We ran r2SCAN on Ba3Ag11 (Immm, No. 71) and found that its imaginary part of the interband dielectric function at 0.5 eV is 51, its imaginary part of the interband dielectric function at 0.75 eV is 47, its imaginary part of the interband dielectric function at 1 eV is 36, its imaginary part of the interband dielectric function at 1.25 eV is 25, its imaginary part of the interband dielectric function at 1.5 eV is 19 and its imaginary part of the interband dielectric function at 2 eV is 11.